DFT results

formula	symmetry	functional	remark	result
ScZr14Nb	Amm2	r2SCAN	-	calculated band gap 0.00 eV
Ru<sub>4</sub>CrTi<sub>5</sub>	No. 123	r2SCAN	-	mean interband ε2 from 800 to 2500 nm 22
NaCuI<sub>3</sub>O<sub>9</sub>	No. 2	r2SCAN	-	bulk over shear modulus 1.90; longitudinal sound speed 3.23 km/s; transverse sound speed 1.80 km/s; mean sound speed 2.00 km/s; Debye temperature 242 K; minimum lattice thermal conductivity 0.63 W/(m K)
LiK<sub>3</sub>Si<sub>4</sub>	No. 62	r2SCAN	-	energy above hull 4 meV/atom; cohesive energy 3.02 eV/atom; density 1.72 g/cm³
Pb<sub>2</sub>BaGeCl<sub>8</sub>	No. 10	r2SCAN	-	r2SCAN gap without the coupling 3.63 eV
Ta6AlGe	Pm-3	r2SCAN	-	volume 17.2 Å³/atom
CdPtEu	No. 62	r2SCAN	metallic, and in good metals electrons carry most of the heat	bulk over shear modulus 2.72; longitudinal sound speed 3.21 km/s; transverse sound speed 1.59 km/s; mean sound speed 1.79 km/s; Debye temperature 187 K; minimum lattice thermal conductivity 0.44 W/(m K)
NbRb<sub>2</sub>I<sub>4</sub>Br<sub>2</sub>	No. 12	HSE06	-	calculated least direct gap 1.51 eV